r2SCAN+U run on CoK3O4 in C2/m, No. 12 finished: calculated density = 2.89 g/cm^3, energy relative to competing phases = 65 meV per atom
r2SCAN run on Co3Ca2O7 in C2/m, No. 12 finished: calculated density = 5.31 g/cm^3, energy relative to competing phases = 108 meV per atom, atomization energy per atom = 5.06 eV/atom
r2SCAN+rVV10 run on Tb8Ba3C4Cl14 in P-3, No. 147 finished: calculated density = 4.82 g/cm^3, energy relative to competing phases = 84 meV per atom
PBE run on Cu2PbO2 in C2/c, No. 15 finished: calculated density = 7.71 g/cm^3, energy relative to competing phases = -9 meV per atom, atomization energy per atom = 3.93 eV/atom